Simulation summary

r²SCAN+rVV10 run on amorphous HfO2 with 6.7 OH/nm², tris(methylcyclopentadienyl)yttrium adsorbed on a full inhibitor layer of aniline (bound by aniline + OH* → C6H6N* + H2O; 4.2 per nm²), less one molecule per cell,, 1.19 nm² cell (remark: one patch of a glass that a learned potential made) finished: nearest-neighbour distance from the molecule's Y to inhibitor C = 3.35 Å, vertical distance of the precursor's Y above the undisturbed layer's highest heavy atom = 1.2 Å, sum of the Bader net atomic charges over the adsorbed molecule = -0.01 e